DFT results

We ran HSE06 on r2SCAN geometries on an O atom (bonded to 1 In, 1 Ga and 2 Zn at 1.85 to 2.25 Å) in InGaZnO₄ in the amorphous state (defect-free, quenched sample 5) (remark: such values missed their lab check; a learned potential made the glass) and found that its quadrupole coupling C_Q of ¹⁷O is -2.57 MHz.

We ran HSE06 on r2SCAN geometries on an O atom (bonded to 3 In; 3.47 Å from the defect) at interstitial H (charge +1; as a hydroxyl; nearest metals In at 2.6 Å, In at 2.7 Å, In at 2.8 Å, Ga at 2.9 Å and In at 3.5 Å) in amorphous In-Ga oxide (In:Ga = 3:1) (remark: such values missed their lab check; a learned potential made the glass) and found that its quadrupole coupling C_Q of ¹⁷O is 5.74 MHz.